breaking of the In-P bond in a cluster model of InP, In(OH)2(H2O)-PH2, on reaction with HF in the aqueous phase, pathway with the entering group first bound to the metal, at 1 M etchant with 6 more explicit waters / LC-ωPBE-D3(BJ)/SMD//B3LYP-D4 (remark: this method missed its lab check; the change with temperature is unreliable; the metal has fewer neighbors than in many solids, so may react far more easily than its film; the metal may hold too few waters; ωB97M-V's barriers on metals are below measured ones) / log10 of the Eyring rate constant per bond (s⁻¹) at 80 °C and 1 M etchant 1.5
reaction AlH3(N(CH3)3)* → AlH2(N(CH3)3)* + H* on Al-terminated γ-TiAl(110) precovered with 6.6 I per nm², surface cell area 1.37 nm² / rev-vdW-DF2 (remark: this method missed its lab check on clean surfaces' barriers; the surface itself rearranges; the layer rearranges into a higher form than its reference, and a lower one may exist; may include a further rebuilding of the surface; any barrier to entering the layer is left out; no saddle was found on the path) / barrier along the proposed path, relative to the gas-phase reactant -0.96 eV
O-doped AlP (F-43m, 6.25% of P sites substituted, 1.5×10²¹ cm⁻³), without spin-orbit coupling, r2SCAN cell size and shape kept as before doping, periodically spaced neutral dopants, local point group 3m / HSE06 on r²SCAN geometries (remark: not checked against measurements; other states lie between the host-like edges) / calculated change in Eg with doping (host-like valence edge to host-like conduction edge) 0.106 eV / calculated energy gap between the highest occupied and lowest unoccupied bands of the doped cell on the k-point mesh 0.358 eV
ordered Hf0.5Zr0.5O2 in Pc, C replacing O, 2Hf+2Zr-coordinated O site (mean 2.19 Å), net spin polarization 1 μB in the +3 charge state and 0 μB in the +2 charge state / HISS (remark: it has rearranged away from the named sites; such values missed their lab check) / Eem^vert (e⁻ capture, initial q = +3) 1.72 eV / vertical excitation energy from the defect level to the CBM, initial charge state +2 4.15 eV
Mo(C6H6)2 adsorbed on bare RuO2(110), coverage 0.85 per nm², intact / vdW-DF2 (remark: the same calculation in r2SCAN+rVV10 missed its lab check; partly dissociated, with a bond stretched by over 18%; at best metastable, as a reacted form is lower in r2SCAN+rVV10) / adsorption energy E_ads (negative = exothermic) -3.83 eV
rutile TiO2 in P42/mnm, Ir on Ti's site, net spin 2 μB at charge +3 and 3 μB at charge +2 / HISS (remark: the spin is unsure; depends on the cell's size; the host itself traps this carrier about as well; this method missed its lab check) / (3+/2+) level relative to the valence band maximum 0.59 eV / (3+/2+) level's depth below the conduction band minimum 3.57 eV
amorphous HfO2 sandwiched between TaN(001) electrodes with 4.8 additional O atoms/nm², interstitial O (1.9 Å into the amorphous HfO2 from the electrode's outer plane; nearest its centre are O at 0.0 Å, Ta at 2.0 Å and Hf at 2.1 Å) in a stack / PBEsol on r²SCAN geometries (remark: atoms' shifts narrowly missed their lab check; one small model of the interface; the stack has a lower, rebuilt form; includes a wider rearrangement of the stack) / defect-induced ΔEB(O 1s) (initial state, averaged over 2 atoms 2.7 Å from the defect center) -0.09 eV / defect-induced N 1s core-level binding-energy shift without final-state effects, for an individual atom 2.7 Å from the defect centre -0.06 eV / defect-induced O 1s core-level binding-energy shift without final-state effects, for an individual atom 3.1 Å from the defect centre -0.02 eV / defect-induced Ta 4f core-level binding-energy shift without final-state effects, for an individual atom 3.1 Å from the defect centre 0.02 eV / defect-induced O 1s core-level binding-energy shift without final-state effects, for an individual atom 3.2 Å from the defect centre -0.04 eV / defect-induced Ta 4f core-level binding-energy shift without final-state effects, for an individual atom 3.3 Å from the defect centre 0.15 eV
S adsorbed on clean TiN(100), coverage 8.4 nm⁻², reaction H2S(g) → S(surface) + H2(g), 0.71 nm² surface cell / RPBE//r²SCAN+rVV10 (remark: not checked against measurements; a rebuilt layer, which a real surface needn't reach; the slab may be too thin) / coverage-averaged reaction energy, 0 → this coverage -0.05 eV
α-cristobalite SiO2(101) with 4.9 single silanols per nm², band of the bend of OH bonded to Si (mixed with the Si-O stretch of OH bonded to Si; motion of the slab's own bonds; 2 modes per cell) at the reacting site after the step O-Mo(NMe2)3* → O-MoH(NMe2)2* + MeN=CH2 (earlier: Mo(NMe2)4 binds at O-H and loses NMe2 as HNMe2), 1.6 nm² cell / rev-vdW-DF2 (remark: such values missed their lab check in r2SCAN+rVV10; the product may have lower forms) / intensity-weighted ⟨ν̃_harm⟩ 984 cm^-1
amorphous oxide of In and Zn in the atomic ratio 2:1, Zn atom (bonded to 4 O at 1.94 to 2.10 Å), melt-quench model no. 3, without defects / LAK on r²SCAN geometries (remark: such values missed their lab check; a learned potential made the glass) / electric quadrupole interaction constant C_Q(⁶⁷Zn) 42.4 MHz
bare m-ZrO2(-111) surface, F atom (bonded to C; one of 6 alike) of intact adsorbed octafluorocyclobutane, θ = 0.75 nm⁻² / HSE06 ΔSCF on r²SCAN+rVV10 geometries (remark: its lab check passed, but had no case like this) / F 1s core ionization energy (relative to the vacuum level of the surface with no adsorbate, calibrated using one experimental peak) 694.43 eV
amorphous oxide of In and Zn in the atomic ratio 1:5, O atom (bonded to 2 In and 2 Zn; 3.24 Å from the defect) at an O vacancy (charge +2; the missing O was bonded to 1 In and 3 Zn; nearest metals Zn at 2.0 Å, Zn at 2.2 Å, Zn at 2.5 Å, In at 2.6 Å and In at 3.3 Å) / LAK on r²SCAN geometries (remark: such values missed their lab check; a learned potential made the glass) / nuclear quadrupole coupling constant C_Q of ¹⁷O -2.10 MHz
RhCl(CO)2(ad) → Rh(CO)2(ad) + Cl(ad) on Al/Rh-terminated RhAl(110) precovered with CH3CH(CH2)CH3 at 3.0 × 10¹⁴ cm⁻², surface cell area 1.01 nm² / harmonic transition-state theory on rev-vdW-DF2 (remark: this method missed its lab check on clean surfaces' barriers; may be too fast, as any rise to the separated fragments isn't counted) / log₁₀ of the forward rate constant kf (s⁻¹) at 200 °C 12.6 / log₁₀ of the forward rate constant kf (s⁻¹) at 300 °C 12.8 / log₁₀ of the forward rate constant kf (s⁻¹) at 400 °C 13.0 / log10 of the probability of reaction per impinging gas molecule at 300 °C, provided the layer does not block it 0.0
overlayer of Al2O3 on (001)-oriented In0.5Ga0.5As terminated by arsenic atoms, In atom (bonded to 1 H at 2.11 Å and 3 As at 2.56 to 2.58 Å; bonded to the added H; 8.0 Å into the In0.5Ga0.5As from the interface) at interstitial H (charge +1; 9.0 Å into the In0.5Ga0.5As from the interface) in a stack / r²SCAN ΔSCF on HSE06 geometries (remark: atoms' shifts narrowly missed their lab check; one small model of the interface; the alloy is an ordered stand-in) / In 3d binding energy minus its average over interior sites of the In0.5Ga0.5As without the defect 0.72 eV
fluorinated bixbyite In2O3(111), with 10.1 F per nm², recoil ejection of F from the surface, individual trajectory of fluorine recoiling perpendicularly outward from the very top of the slab, initial kinetic energy 4.362 eV, 1 F–In bond to the surface, 0 K, 1.78 nm² cell / r²SCAN molecular dynamics / vertical rise Δz of F at 8.41 fs 0.53 Å / vertical rise Δz of F at 18.72 fs 1.06 Å / vertical rise Δz of F at 31.9 fs 1.58 Å / vertical rise Δz of F at 45.11 fs 2.01 Å / vertical rise Δz of F at 62.72 fs 2.52 Å
amorphous oxide of In and Ga in the atomic ratio 1:5, O atom (bonded to 1 In and 2 Ga; 3.40 Å from the defect) at an O vacancy holding two H (charge +2; as one H on metal and a hydroxyl; the missing O was bonded to 3 Ga; nearest metals Ga at 1.9 Å, Ga at 1.9 Å, Ga at 3.1 Å, Ga at 3.8 Å and Ga at 3.9 Å) / r2SCAN meta-GGA (remark: such values missed their lab check; a learned potential made the glass) / nuclear quadrupole coupling constant C_Q of ¹⁷O 6.49 MHz / η (EFG) 0.27
argutite (GeO2), Tc replacing Ge, total spin moment of 3 μB in the 0 charge state and 2 μB in the -1 charge state / HSE06 hybrid DFT / (0/-) level relative to the valence band maximum 3.53 eV / (0/-) level's depth below the conduction band minimum 0.24 eV
a C dangling bond (backed by three C) near the interface of SiO2 on diamond(111), 0.9 Å into the diamond from interface 2 / TASK (remark: one site in one model; shallow levels aren't counted) / stable charge with the Fermi level at the VBM of diamond 0.00 e / stable charge with the Fermi level at the CBM of diamond -1 e
amorphous oxide of In and Ga in the atomic ratio 2:1, In atom (bonded to 5 O; to 6 O without the defect; 2.09 Å from the defect) at an O vacancy (charge 0; the missing O was bonded to 2 In and 2 Ga; nearest metals In at 1.8 Å, Ga at 1.8 Å, In at 2.1 Å, Ga at 2.3 Å and Ga at 3.7 Å) / r2SCAN meta-GGA (remark: not checked against measurements; a learned potential made the glass; with the core hole its sign may differ) / initial-state In 1s core-level binding energy shift relative to the In average in the defect-free film 0.12 eV / initial-state ΔBE(In 1s) vs. the same atom without the defect 0.29 eV
zinc-blende AlAs, C replacing As, charge -1, Td symmetry, local vibrational mode: the highest of 4, 3-fold degenerate / HSE06 at r²SCAN's lattice / harmonic wavenumber for a supercell of 64 lattice sites with single-k-point sampling 609 cm^-1
gaseous MgCl, name: magnesium monochloride / binary-encounter-Bethe (BEB) theory on Hartree-Fock orbitals with an ωB97M-V threshold (remark: this method missed its lab check) / peak total electron-impact ionisation cross-section 6.81 Å²
Co/Si-terminated CoSi(100) with one Si atom 0.6 Å below the surface replaced by Sc / BEEF-vdW on rescaled rev-vdW-DF2 geometries (remark: the same calculation in rev-vdW-DF2 missed its lab check on pure metals; the clean slab may be magnetic) / substitutional formation energy E_form (Sc supplied by solid scandium, Si removed to solid silicon) -0.05 eV
Ca-doped tetragonal (P42/nmc) ZrO2 with Ca on 6.25% of cation sites and compensating vacancies on 3.12% of O sites, in-plane lattice fixed to the polar phase's (001) plane at +2% biaxial strain, most stable orientation of this phase, one Zr30Ca2O62 special quasirandom structure / r2SCAN meta-GGA (remark: the same calculation in r2SCAN+rVV10 missed its lab check; the tetragonal cell is distorted, and is tetragonal only on average) / mean strain-clamped static permittivity, electronic plus ionic 34.6 / static permittivity normal to the film at fixed strain, with its fourfold axis in the film's plane 35.5 / minimum principal static dielectric constant (clamped, constant strain) 29.5 / intermediate principal static dielectric constant at constant strain 33.2 / largest eigenvalue of the static dielectric tensor at fixed strain 41.1
aqueous-phase Si-O bond-breaking reaction between the H2PO4⁻ anion and Si(OH)2F-OH, with 3 extra explicit water molecules and 1 M etchant, via an associative route / r²SCAN-D4/SMD//B3LYP-D4 (remark: this method missed its lab check) / G(reactant complex) − G(separated reactants) at 25 °C -11.6 kJ mol⁻¹ / ΔG‡(TS1) vs. separated reactants (Si–O formation, 25 °C) 15.6 kJ mol⁻¹ / G(adduct intermediate) − G(separated reactants) at 25 °C 4.1 kJ mol⁻¹ / ΔG(TS2, Si–O cleavage + H transfer) vs. separated reactants at 25 °C 20.9 kJ mol⁻¹ / free energy of the product complex with respect to the isolated reactants at 25 °C -9.0 kJ mol⁻¹